DFT results

At the PBEsol level, monoclinic CoPt3Ge2Si2 (#6) shows a mean Pt-site bond distance (CN = 10) of 2.670 Å.

According to PBEsol, monoclinic ordered CoPtGe0.5Si1.5 (#6) has a mean Pt-site bond distance (CN = 10) of 2.646 Å.